{"formula": "Ti2Au2Zn", "sg": "I4/mmm, tetragonal", "xc": "r2SCAN", "formation energy [eV/atom]": -0.41}
{"formula": "chalcopyrite CaGeN2", "xc": "r2SCAN+U ΔSCF, scaled to measurement", "estimated energy of Ce³⁺'s lowest 4f-5d absorption [eV]": 2.83}
{"formula": "TiCoSn", "sg": "F-43m", "case": "(331) surface", "xc": "r2SCAN", "surface energy [J/m2]": 1.57}
{"formula": "CrNbSe5", "sg": "P21/m, monoclinic", "xc": "r2SCAN+rVV10", "density [g/cm³]": 5.92, "energy above competing phases [meV/atom]": -10, "cohesive energy [eV/atom]": 4.20, "states at Fermi level [per eV per atom]": 0.23}
{"formula": "NaTaWO6", "sg": "Cc", "xc": "HSE06", "calculated least direct gap [eV]": 3.76, "calculated band gap with spin-orbit coupling [eV]": 3.58, "density [g/cm³]": 6.38, "energy above competing phases [meV/atom]": 22}
{"formula": "ordered Ba0.5Sr0.5Au2O4", "sg": "I-4, tetragonal", "xc": "HSE06", "calculated least direct gap [eV]": 3.18, "calculated band gap with spin-orbit coupling [eV]": 3.06}
{"formula": "MgIr8Ga7", "sg": "Pm-3m, cubic", "xc": "r2SCAN", "bulk modulus [GPa]": 238}
{"formula": "B2 ScRh (110)", "sg": "Pm-3m, cubic", "xc": "r2SCAN", "work function [eV]": 3.98}
{"formula": "KCuZnTiSe3S", "sg": "Ama2, orthorhombic", "xc": "r2SCAN", "volume [Å³/atom]": 26.0}
{"formula": "Ta3C2", "sg": "P63/mmc, hexagonal", "case": "rich: C", "xc": "r2SCAN", "surface energy of the lowest termination of the easiest face at the C-rich limit [J/m²]": 2.86, "work function of the lowest termination of the easiest face at the C-rich limit [eV]": 4.92}
{"formula": "BaMg3CdTe5", "sg": "P213", "xc": "r2SCAN+rVV10", "remark": "with most of the surface rearranged", "mean surface energy of the equilibrium shape [J/m²]": 0.42, "flatness of the equilibrium shape": 1, "elongation of the equilibrium shape": 1, "formation energy of a 5 nm particle [eV per atom]": -0.974}
{"formula": "La3Pd4Zn7", "sg": "C2/m, monoclinic", "xc": "r2SCAN", "volume [Å³/atom]": 19.1}